DFT results

| Compound | Space group | Case | Functional | Remark | VBM depth below vacuum [eV] |
|---|---|---|---|---|---|
| Ga2Se3(110) surface | I4_1md | outermost layer a half layer of Ga2Se2, subsurface Se, from the bulk band edges | r2SCAN+rVV10 | - | 5.8 |
| PdZrF6(01-12) surface | R-3 | outermost layer F, subsurface 2 F, from the bulk band edges | DFT-r2SCAN | - | 8.4 |
| Ca7CuPt2O12(001) surface | C2 | outermost layer O, subsurface 2 Ca, from the bulk band edges | DFT-HSE06 | - | 4.4 |
| CaMg(AsO4)F | C2/c | (11-1) surface, ending in Ca over O, from the bulk band edges | DFT-r2SCAN | - | 6.4 |
| Mn3(AsO4)2 | P21/c | (10-4) surface, ending in half a plane of O over half a plane of O and O, from the bulk band edges | r2SCAN+U | - | 6.8 |
| double perovskite NiMnSc2O6(010) surface | - | outermost layer O, subsurface O and Sc, from the bulk band edges | DFT-HSE06 | - | 6.8 |
| GaAlS3(010) surface | Cc | outermost layer GaS (out of GaAlS3), subsurface AlS2 (out of GaAlS3) and GaAlS3, from the bulk band edges | DFT-HSE06 | - | 6.6 |
| Ta4Rh5Sb5(110) surface | I-4 | outermost layer a half layer of Sb, subsurface Rh, from the bulk band edges | DFT-HSE06 | - | 5.0 |
| ZrSe3(130) surface | Cmcm | outermost layer Se, subsurface Se and ZrSe, from the bulk band edges | r2SCAN+rVV10 | - | 5.4 |
| Cs6K3AlSb4(10-12) surface | P6_3/mmc | outermost layer a half layer of Cs, subsurface Sb, 2 K, Cs, 2 Cs, K, Al, 2 Cs, 2 Sb and 2 Sb, from the bulk band edges | r2SCAN+rVV10 | - | 2.2 |
| NbMoO4(111) surface | Cmmm | outermost layer 2 O, subsurface NbMo, from the bulk band edges | r2SCAN+U | - | 5.2 |
| SrSe2F10(40-1) surface | C2/c | outermost layer a half layer of F, subsurface SeF, F, F, a half layer of F, Sr, 2 F, F, F, SeF, SeF, F, F, 2 F and Sr, from the bulk band edges | r2SCAN+rVV10 | - | 8.3 |
| orthorhombic ZnGeN2(110) surface | Pna2_1 | outermost layer ZnN, subsurface Zn, from the bulk band edges | DFT-r2SCAN | - | 6.6 |
| cubic Cs2AgSbCl6(110) surface | - | outermost layer a half layer of Cl, subsurface Cs2AgSbCl2, from the bulk band edges | DFT-HSE06 | - | 5.7 |
| Tl2PbGeS4(30-2) surface | P2_1/c | outermost layer TlPbGeS3, subsurface TlS, from the bulk band edges | DFT-HSE06 | - | 5.8 |
| Ruddlesden-Popper Sr3Fe2O6(001) surface | - | outermost layer O, subsurface Sr, from the bulk band edges | DFT-HSE06 | - | 4.9 |
| MgZrNi2Bi2(110) surface | I-42d | outermost layer MgZrNi2Bi2, subsurface MgZrNi2Bi2, from the bulk band edges | DFT-r2SCAN | - | 3.9 |
| BaCa4Cu2N4(110) surface | P4/ncc | outermost layer a half layer of Ba, subsurface CuN2, from the bulk band edges | DFT-r2SCAN | - | 2.1 |
| BeZnGe2As4(001) surface | I-4 | outermost layer a half layer of As, subsurface BeGe, from the bulk band edges | DFT-HSE06 | - | 5.5 |
| Ca3Mo2O7(110) surface | Cc | outermost layer O (out of CaO), subsurface Ca (out of CaO) and MoO3, from the bulk band edges | DFT-HSE06 | - | 3.9 |
| Tb2Si2O7 | P-1 | (01-1) surface, ending in O over TbO2, from the bulk band edges | DFT-r2SCAN | 4f levels left out | 6.8 |
| Pd2Se3 | Cmcm | (010) surface, ending in 2 Se over Se, from the bulk band edges | r2SCAN+rVV10 | - | 5.0 |
| alpha-Ga4GeO8(20-1) surface | - | outermost layer O, subsurface Ga, from the bulk band edges | DFT-HSE06 | - | 10.1 |
| Ba2InAlO5 | P63/mmc | (0001) surface, ending in half a plane of BaO over Al, from the bulk band edges | DFT-r2SCAN | - | 4.4 |
| NaOH(11-1) surface | P2_1/m | outermost layer O, subsurface NaH, from the bulk band edges | DFT-HSE06 | - | 4.9 |
| RhBO3(10-14) surface | R-3c | outermost layer O, subsurface RhBO, from the bulk band edges | DFT-r2SCAN | - | 6.6 |
| ReOF4(20-1) surface | C2/c | outermost layer F, subsurface OF, from the bulk band edges | DFT-HSE06 | - | 8.3 |
| Ca2FeO3Cl(101) surface | P4/nmm | outermost layer O, subsurface Fe, from the bulk band edges | r2SCAN+U | - | 5.5 |
| Te2O5(100) surface | P2_1 | outermost layer O, subsurface O, from the bulk band edges | DFT-r2SCAN | - | 8.9 |
| SrMgB2O5(10-1) surface | P2_1/c | outermost layer O, subsurface a half layer of B4O4, O, O and Mg, from the bulk band edges | DFT-HSE06 | - | 8.0 |
| MgCdZn2Se4(110) surface | I-42m | outermost layer Zn2Se2, subsurface MgCdSe2, from the bulk band edges | DFT-HSE06 | - | 6.6 |
| Mg2TeSe(110) surface | I-42d | outermost layer Mg, subsurface TeSe, from the bulk band edges | r2SCAN+rVV10 | - | 6.2 |